First-principles data

## FePd<sub>15</sub>Bi<sub>4</sub> (space group P4/mmm)
DFT (r2SCAN) results
nearest-neighbour bond length d(Fe–Pd): 2.71 Å
Pd–Pd nearest-neighbor distance: 2.71 Å
nearest-neighbour bond length d(Pd–Bi): 2.85 Å